Calculated properties

β-silicon nitride (P6<sub>3</sub>/m, no. 176), interstitial H next to Si-site Mg, charge 0, spin 1/2, about Cs symmetry, nucleus: Si with 4 N at 1.74 Å, 3.3 Å from the atom with the most spin, mean of 2 alike; DD-PBE0 on HSE06 geometries; spin-up minus spin-down electron count in the atom's Voronoi cell: -0.001 electrons
silicon, Sn at a substitutional site next to In at a substitutional site, charge 0, spin 1/2, about C3v symmetry, nucleus: In with 3 Si at 2.51 Å and 1 Sn at 2.80 Å, part of the defect, 2.8 Å from the atom with the most spin; PBEsol on HSE06 geometries; spin-up minus spin-down electron count in the atom's Voronoi cell: 0.102 electrons
hexagonal lanthanum oxide (P-3m1, no. 164), O vacancy, charge -2, spin 1, on the O site with 4 La at a mean 2.39 Å, about C3v symmetry, nucleus: La with 7 O at 2.37 to 2.77 Å, 6.02 Å from the atom with the most spin; DD-PBE0 on HSE06 geometries; spin-up minus spin-down electron count in the atom's Voronoi cell: -0.085 electrons
IGZO (P2/m, no. 10), Ga-site Ir, Ga and Zn ordered in rows, charge +1, spin 1/2, about Cs symmetry, nucleus: Ir with 5 O at 1.89 to 2.06 Å, part of the defect and with the most spin; r2SCAN on HSE06 geometries; spin-up minus spin-down electron count in the atom's Voronoi cell: 0.618 electrons
ferroelectric orthorhombic hafnium oxide, O-site C, charge +3, spin 1/2, on the O site with 4 Hf at a mean 2.18 Å, about C1 symmetry, nucleus: Hf with 7 O at 2.03 to 2.28 Å, 4.77 Å from the atom with the most spin; DD-PBE0 on HSE06 geometries (remark: the electron may be partly the host's own); spin-up minus spin-down electron count in the atom's Voronoi cell: 0.004 electrons
low quartz (silica), Si-site B, charge +1, spin 1, about C2 symmetry, nucleus: Si with 4 O at 1.59 to 1.69 Å, 1.69 Å from the atom with the most spin, mean of 2 alike; DD-PBE0 on HSE06 geometries (remark: a lower, rearranged state exists; HSE06, which gave the structure, may spread the hole too far); spin-up minus spin-down electron count in the atom's Voronoi cell: -0.008 electrons
wurtzite ZnO (P63mc), Si on Zn's site next to a vacancy of Zn, charge +2, spin 1, about Cs symmetry, nucleus: Si with 4 O at 1.62 to 1.68 Å, part of the defect, 4.85 Å from the atom with the most spin; r2SCAN on HSE06 geometries; spin-up minus spin-down electron count in the atom's Voronoi cell: 0.000 electrons
3C-silicon carbide (F-43m, no. 216), C self-interstitial, 3C polytype, charge 0, spin 1, about D2d symmetry, nucleus: Si with 4 C at 1.88 to 1.90 Å, 3.05 Å from the atom with the most spin, mean of 4 alike; r2SCAN on HSE06 geometries; spin-up minus spin-down electron count in the atom's Voronoi cell: 0.001 electrons